DFT results

tetragonal Nb5Bi4 [I4/m] / DFT-r2SCAN / stiffness coefficient c16 -0.5 GPa
BaMn4O8 [I4/m] / r²SCAN+U / stiffness coefficient c11 230 GPa / stiffness coefficient c12 148 GPa / stiffness coefficient c13 104 GPa / stiffness coefficient c33 339 GPa / stiffness coefficient c44 67.8 GPa / stiffness coefficient c66 63.9 GPa